First-principles data

Within r2SCAN, MgYNi4 [F-43m] is found to have a density of states within about 0.2 eV of the Fermi level of 0.759 states/eV per atom.
Within HSEsol, NbPt [Pmma] is found to have a density of states within about 0.2 eV of the Fermi level of 0.537 states/eV per atom and a mean Fermi velocity of 7.151 10⁵ m/s.
Mo3Nb4W2 [P-3m1, trigonal] (ε_biax = +1% in the (0001) plane) was studied in HSE06, where its density of states within about 0.2 eV of the Fermi level equals 0.454 states/eV per atom.
Within rev-vdW-DF2, AuInTi6 [Pm-3, cubic] (under 1.5 GPa pressure) (remark: doubtful: the average over energy may be far from the value at the Fermi level itself, and can even change the other way) is found to have a density of states within about 0.2 eV of the Fermi level of 1.004 states/eV per atom.